We ran LDA on polar orthorhombic (Pca21) HfO₂ with Mg on 3.12% of the cation sites and compensating vacancies on 1.56% of the O sites (uniform cation-plane-crossing switching path through Pbcm (oxygen crosses), (001) film, ε_biax = +2%, one quasirandom Hf₃₁MgO₆₃ cell) (remark: not checked against measurements) and found that its barrier height for polarization switching is 153.9 meV per formula unit, its energy of the polarization-reversed state with respect to the starting state, for a fixed dopant arrangement is 0.0 meV per formula unit and its ferroelectric polarization P_s along c, half of the total reversal 2P_s is 67.5 μC/cm2.
When (Ca, Zr)-codoped w-AlN with Ca on 16.7% and Zr on 16.7% of cation sites ((0001) thin film, in-plane biaxial strain -1%, one Al₃₂Ca₈Zr₈N₄₈ quasirandom supercell, homogeneous ferroelectric switching along the path through the planar h-BN-like configuration) is calculated with HSE06 on r2SCAN+rVV10 geometries (remark: not checked against measurements), the barrier height for polarization switching is 361.8 meV per formula unit.
We ran PBEsol on polar orthorhombic (Pca21) HfO₂ with Se on 3.12% of the anion sites (Hf₃₂O₆₂Se₂ simulation cell under stress-free conditions, homogeneous 180° switching with the roles of the ferroelectric and spacer layers reversed) (remark: not checked against measurements) and found that its barrier height for polarization switching is 92.5 meV per formula unit, its energy of the polarization-reversed state with respect to the starting state, for a fixed dopant arrangement is 43.0 meV per formula unit and its ferroelectric polarization P_s along c, half of the total reversal 2P_s is 57.8 μC/cm2.
When Pca2₁ HfO₂ with Sc on 9.38% and P on 9.38% of the cation sites (σ = 0, Hf₂₆Sc₃P₃O₆₄ SQS (one configuration), homogeneous P reversal through Pbcm, O anions traversing the metal planes) is calculated with r²SCAN (remark: not checked against measurements), the barrier height for polarization switching is 164.7 meV per formula unit, the energy of the polarization-reversed state with respect to the starting state, for a fixed dopant arrangement is 12.0 meV per formula unit and the ferroelectric polarization P_s along c, half of the total reversal 2P_s is 77.0 μC/cm2.
We ran r²SCAN on polar orthorhombic (Pca21) HfO2 with Sc on 6.25% of the cation sites and compensating vacancies on 1.56% of the O sites ((001) film at +1% biaxial strain, one quasi-random Hf30Sc2O63 cell, uniform polarization reversal with oxygen crossing the cation planes, through Pbcm) (remark: not checked against measurements) and found that its barrier height for polarization switching is 182.1 meV per formula unit, its energy of the polarization-reversed state with respect to the starting state, for a fixed dopant arrangement is 2.0 meV per formula unit and its ferroelectric polarization P_s along c, half of the total reversal 2P_s is 69.7 μC/cm2.
We ran r2SCAN+rVV10 on GaN (wurtzite), In content 16.7% of cation sites ((0001) thin film, in-plane biaxial strain +3%, one Ga₄₀In₈N₄₈ quasirandom supercell, homogeneous ferroelectric switching along the path through the planar h-BN-like configuration) (remark: not checked against measurements) and found that its barrier height for polarization switching is 412.1 meV per formula unit, its energy of the polarization-reversed state with respect to the starting state, for a fixed dopant arrangement is 0.0 meV per formula unit and its ferroelectric polarization P_s along c, half of the total reversal 2P_s is 117.7 μC/cm2.
We ran PBEsol on polar orthorhombic (Pca21) Hf₀.₅Zr₀.₅O₂ with S on 6.25% of the anion sites (stress-free boundary conditions, one quasirandom Hf₁₆Zr₁₆O₆₀S₄ simulation cell, whole-cell polarization switching that swaps polar and spacer layers) (remark: not checked against measurements) and found that its barrier height for polarization switching is 138.8 meV per formula unit, its energy of the polarization-reversed state with respect to the starting state, for a fixed dopant arrangement is 79.6 meV per formula unit and its ferroelectric polarization P_s along c, half of the total reversal 2P_s is 60.6 μC/cm2.
We ran r²SCAN on polar orthorhombic (Pca21) HfO₂ with Gd on 6.25% of the cation sites and compensating vacancies on 1.56% of the O sites (film orientation (001), biaxial strain -1%, one Hf₃₀Gd₂O₆₃ SQS, switching path: uniform, polar ↔ spacer layer swap) (remark: not checked against measurements; the band's highest image may be no saddle) and found that its barrier height for polarization switching is 69.6 meV per formula unit.
When polar orthorhombic (Pca21) HfO₂ with Y on 6.25% of the cation sites and compensating vacancies on 1.56% of the O sites ((001) film, +1% biaxial strain, one Hf₃₀Y₂O₆₃ SQS, lowest-barrier unconstrained switching path found, 32 f.u.) is calculated with r2SCAN+rVV10 (remark: not checked against measurements; the path passes a structure below both polar states), the barrier height for polarization switching is 23.7 meV per formula unit.
We ran r2SCAN+rVV10 on wurtzite GaN with Li on 12.5% of the cation sites and Zr on 25% of the cation sites (stress-free, one quasi-random Ga30Zr12Li6N48 cell, lowest unconstrained path found for polarization reversal in 48 formula units) (remark: not checked against measurements) and found that its barrier height for polarization switching is 64.8 meV per formula unit.
We ran r2SCAN+rVV10 on polar orthorhombic (Pca21) ZrO2 with La on 6.25% of the cation sites and Nb on 6.25% of the cation sites ((001) film at 0% biaxial strain, one quasi-random Zr28La2Nb2O64 cell, uniform polarization reversal through the tetragonal structure) (remark: not checked against measurements) and found that its barrier height for polarization switching is 24.0 meV per formula unit, its energy of the polarization-reversed state with respect to the starting state, for a fixed dopant arrangement is -6.1 meV per formula unit and its ferroelectric polarization P_s along c, half of the total reversal 2P_s is 50.8 μC/cm2.
We ran r2SCAN+rVV10 on polar orthorhombic (Pca21) Hf0.5Zr0.5O2 with Y on 3.12% of the cation sites and F on 1.56% of the anion sites (stress-free, one quasi-random Zr16Hf15YO63F cell, uniform polarization reversal with the polar and spacer layers swapping roles) (remark: not checked against measurements; another path to the same state is lower) and found that its barrier height for polarization switching is 100.5 meV per formula unit.
When o-Hf₀.₇₅Zr₀.₂₅O₂ (Pca2₁, polar) with 6.25% of O sites vacant and uncompensated (stress-free, one Hf₂₄Zr₈O₆₀ SQS, homogeneous ferroelectric reversal along the tetragonal-mediated path) is calculated with LDA (remark: not checked against measurements), the barrier height for polarization switching is 70.9 meV per formula unit and the energy of the polarization-reversed state with respect to the starting state, for a fixed dopant arrangement is 10.6 meV per formula unit.
When Pca2₁ HfO₂ with Al on 6.25% and Ta on 6.25% of the cation sites (film orientation (001), biaxial strain -2%, one Hf₂₈Al₂Ta₂O₆₄ SQS, switching path: uniform, polar ↔ spacer layer swap) is calculated with r²SCAN (remark: not checked against measurements), the barrier height for polarization switching is 86.5 meV per formula unit, the energy of the polarization-reversed state with respect to the starting state, for a fixed dopant arrangement is 9.6 meV per formula unit and the ferroelectric polarization P_s along c, half of the total reversal 2P_s is 54.8 μC/cm2.
When Ti-doped polar orthorhombic HfO₂ (Pca2₁) with Ti on 12.5% of cation sites ((001) thin film, in-plane biaxial strain -2%, one Hf₂₈Ti₄O₆₄ quasirandom supercell, homogeneous ferroelectric switching with the path passing through the tetragonal polymorph) is calculated with HSE06 on r2SCAN+rVV10 geometries (remark: not checked against measurements; the tetragonal structure is distorted), the barrier height for polarization switching is 85.8 meV per formula unit.
When Hf₀.₅Zr₀.₅O₂ in the polar orthorhombic Pca2_1 structure with La replacing 3.12% and Gd replacing 3.12% of the cations, charge-balanced by vacancies on 1.56% of the O sites (stress-free, one Hf₁₅Zr₁₅LaGdO₆₃ SQS, homogeneous ferroelectric reversal along the tetragonal-mediated path) is calculated with HSE06 on r2SCAN+rVV10 geometries (remark: not checked against measurements), the barrier height for polarization switching is 50.3 meV per formula unit.
We ran HSE06 on r2SCAN+rVV10 geometries on ZnO (wurtzite), Ca content 41.7% of cation sites (fully relaxed, one Zn₂₈Ca₂₀O₄₈ SQS, uniform switching through the layered hexagonal (P6_3/mmc) structure) (remark: not checked against measurements) and found that its barrier height for polarization switching is 40.2 meV per formula unit.
We ran r2SCAN+rVV10 on polar orthorhombic (Pca21) Hf₀.₅Zr₀.₅O₂ with Y on 12.5% of the cation sites and compensating vacancies on 3.12% of the O sites ((001) film, 0% biaxial strain, one Hf₁₄Zr₁₄Y₄O₆₂ SQS, lowest-barrier unconstrained switching path found, 32 f.u.) (remark: not checked against measurements) and found that its barrier height for polarization switching is 68.0 meV per formula unit.
We ran r²SCAN on (Be, Zr)-codoped w-GaN with Be on 4.17% and Zr on 4.17% of cation sites (stress-free, single Ga₄₄Be₂Zr₂N₄₈ special quasirandom structure, lowest-barrier path found without constraints for polarization reversal in 48 formula units) (remark: not checked against measurements) and found that its barrier height for polarization switching is 107.4 meV per formula unit.
When O-doped wurtzite AlN with O on 6.25% of anion sites and charge-compensating vacancies on 2.08% of cation sites ((0001) film at +2% biaxial strain, Al47N45O3 cell, uniform polarization reversal through the layered hexagonal structure) is calculated with PBEsol (remark: not checked against measurements), the barrier height for polarization switching is 227.7 meV per formula unit and the energy of the polarization-reversed state with respect to the starting state, for a fixed dopant arrangement is 0.0 meV per formula unit.
When Pca2₁ HfO₂ with Ca on 6.25% and Ta on 12.5% of the cation sites (stress-free, single Hf₂₆Ta₄Ca₂O₆₄ special quasirandom structure, lowest-barrier path found without constraints for polarization reversal in 32 formula units) is calculated with PBEsol (remark: not checked against measurements), the barrier height for polarization switching is 45.2 meV per formula unit.
When Pca2₁ HfO₂ with Ba on 3.12% and Nb on 6.25% of the cation sites (σ = 0, Hf₂₉Nb₂BaO₆₄ SQS (one configuration), homogeneous P reversal through Pbcm, O anions traversing the metal planes) is calculated with LDA (remark: not checked against measurements), the barrier height for polarization switching is 139.8 meV per formula unit, the energy of the polarization-reversed state with respect to the starting state, for a fixed dopant arrangement is -0.5 meV per formula unit and the ferroelectric polarization P_s along c, half of the total reversal 2P_s is 66.5 μC/cm2.
When polar orthorhombic (Pca21) Hf₀.₅Zr₀.₅O₂ with Zn on 3.12% of the cation sites and compensating vacancies on 1.56% of the O sites (uniform cation-plane-crossing switching path through Pbcm (oxygen crosses), (001) film, ε_biax = 0%, one quasirandom Zr₁₆Hf₁₅ZnO₆₃ cell) is calculated with LDA (remark: not checked against measurements), the barrier height for polarization switching is 143.2 meV per formula unit, the energy of the polarization-reversed state with respect to the starting state, for a fixed dopant arrangement is 0.5 meV per formula unit and the ferroelectric polarization P_s along c, half of the total reversal 2P_s is 66.3 μC/cm2.
We ran r2SCAN+rVV10 on polar orthorhombic (Pca21) Hf0.25Zr0.75O2 with Al on 6.25% of the cation sites and compensating vacancies on 1.56% of the O sites (stress-free, one quasi-random Zr23Hf7Al2O63 cell, lowest unconstrained path found for polarization reversal in 32 formula units) (remark: not checked against measurements) and found that its barrier height for polarization switching is 27.6 meV per formula unit.